## SnSe2 (Fd-3m)
PET-OMat-S (machine-learned potential) results
remark: doubtful: it includes the strain energy of another functional's geometry
relative energy (octahedral 1T polymorph taken as zero): -3.08 meV/atom